DFT results

- monoclinic NbLaO4: a search for surface states (r²SCAN) computed reach of empty surface states into the gap 0.01 eV, computed reach of filled surface states into the gap 0.01 eV, computed part of the gap that surface states fill 0.02 eV
- Ti2Mn intermetallic (I4/mmm): DFT (r2SCAN) volume 14.7 Å³ per atom